DFT (PBEsol) predicts that a neutral gallium vacancy in rhombohedral V5Ga2C3 in R-3m has a vacancy-induced change in total magnetic moment of 0.00 Bohr magnetons.